DFT results

At the r2SCAN on HSE06 geometries level, a defect pair of N substituting for O and Ga substituting for Si (N_O–Ga_Si) in alpha-quartz SiO2 (charge 0, spin 1, about C1 symmetry, nucleus: O with 1 Si at 1.59 Å and 1 Ga at 1.77 Å, 2.8 Å from the atom with the most spin) (remark: in a test radical the isotropic part was over 25% off the all-electron value) shows a Fermi contact hyperfine coupling a_iso of ¹⁷O of -8.25 MHz and a uniaxial hyperfine constant b of the oxygen-17 nucleus (A∥ = a + 2b) of -5.15 MHz.

At the r2SCAN on HSE06 geometries level, Mo substituting for Hf (Mo_Hf) in m-HfO2 (charge +1, spin 1/2, about C1 symmetry, nucleus: O with 1 Mo at 2.09 Å and 3 Hf at 2.19 to 2.30 Å, 2.09 Å from the atom with the most spin) (remark: in a test radical the isotropic part was over 25% off the all-electron value) shows a Fermi contact hyperfine coupling a_iso of ¹⁷O of -3.28 MHz and a uniaxial hyperfine constant b of the oxygen-17 nucleus (A∥ = a + 2b) of -5.71 MHz.